Calculated properties

Sn3Ge5 (P-43m, No. 215) by GFN1-xTB (tight binding) -> ΔH_mix from the Fd-3m end members Ge and Sn -183.0 meV/atom